DFT results

Within DD-r2SCAN, Cd substituting for Si in beta-trisilicon tetranitride (μ_tot(q = 0) = 2 μB, μ_tot(q = -1) = 1 μB) (remark: the spin is unsure; such values missed their lab check) is found to have a photon energy of vertical emission on electron capture at charge 0, if radiative of 4.84 eV, an E_abs for electron photoemission to the conduction band from q = -1 (vertical) of 6.38 eV, a vertical transition energy for radiative hole capture, initial charge state -1 of 0.57 eV and a vertical photoionization energy for hole emission from charge state 0 of 2.11 eV.
An Y interstitial in diamond cubic elemental silicon in Fd-3m (μ_tot(q = +2) = 1 μB, μ_tot(q = +1) = 2 μB) was studied in HISS (remark: the spin is unsure; such values missed their lab check), where its photon energy of vertical emission on electron capture at charge +2, if radiative equals 0.51 eV, its E_abs for electron photoemission to the conduction band from q = +1 (vertical) equals 0.64 eV, its vertical transition energy for radiative hole capture, initial charge state +1 equals 0.77 eV and its vertical photoionization energy for hole emission from charge state +2 equals 0.91 eV.
Within DFT-r2SCAN, interstitial Mo in monoclinic HfO2 in P21/c (net spin 2 μB at charge +4 and 1 μB at charge +3) (remark: the spin is unsure; an unsure charge correction; such energies were too low in their lab check) is found to have a photon energy of vertical emission on electron capture at charge +4, if radiative of 2.51 eV and an E_abs for electron photoemission to the conduction band from q = +3 (vertical) of 4.07 eV.
Within DFT-HSE06, the O vacancy in β-gallium sesquioxide (O site with Ga coordination number 3 and average bond distance 1.87 Å, supercell moment 1 μB for charge +1, 0 μB for charge 0, metastable atomic arrangement for charge +1) (remark: one charge is never the lowest (negative U); the host also self-traps holes; such energies were too low in their lab check) is found to have a vertical transition energy for radiative hole capture, initial charge state 0 of 0.75 eV and a vertical photoionization energy for hole emission from charge state +1 of 3.40 eV.
S on O's site in monoclinic ZrO2 in P21/c (on the O site with 3 Zr neighbours at a mean 2.09 Å, net spin 0 μB at charge +4 and 1 μB at charge +3) was studied in HISS (remark: it has rearranged away from the named sites; one charge is never the lowest (negative U); a lower electronic state was found; such values missed their lab check), where its photon energy of vertical emission on electron capture at charge +4, if radiative equals 1.36 eV.
The Si vacancy in zinc-blende carborundum (net magnetization 0 μB (q = 0), 1 μB (q = -1), metastable geometry for q = -1) was studied in DFT-r2SCAN (remark: the spin is unsure; may be a broken-symmetry spin state; such energies were too low in their lab check), where its photon energy of vertical emission on electron capture at charge 0, if radiative equals 0.32 eV, its E_abs for electron photoemission to the conduction band from q = -1 (vertical) equals 0.78 eV, its vertical transition energy for radiative hole capture, initial charge state -1 equals 0.94 eV and its vertical photoionization energy for hole emission from charge state 0 equals 1.41 eV.
P substituting for N in wurtzite gallium mononitride (μ_tot(q = +1) = 1 μB, μ_tot(q = 0) = 0 μB) was studied in DFT-HSE06 (remark: such energies were too low in their lab check), where its photon energy of vertical emission on electron capture at charge +1, if radiative equals 2.63 eV and its vertical photoionization energy for hole emission from charge state +1 equals 0.59 eV.
Within DD-r2SCAN, As substituting for Si adjacent to a H interstitial in low quartz (silicon(IV) oxide) (μ_tot(q = +2) = 0 μB, μ_tot(q = +1) = 1 μB) (remark: it has rearranged away from the named sites; one charge is never the lowest (negative U); the pair isn't bound at some charges; such values missed their lab check) is found to have a photon energy of vertical emission on electron capture at charge +2, if radiative of 2.27 eV, an E_abs for electron photoemission to the conduction band from q = +1 (vertical) of 9.77 eV, a vertical transition energy for radiative hole capture, initial charge state +1 of 0.81 eV and a vertical photoionization energy for hole emission from charge state +2 of 8.32 eV.